Simulation summary

Calculations on Re3Se7Br7 (P31c) with r²SCAN+rVV10 yield a density of 6.01 g/cm³, an energy above competing phases of 8 meV/atom and a cohesive energy of 3.49 eV/atom.
With r²SCAN+D4, we obtain for BiI2Sc2 (R-3m, no. 166) a density of 5.82 g/cm³, an energy above competing phases of -9 meV/atom and a states at Fermi level of 0.43 per eV per atom.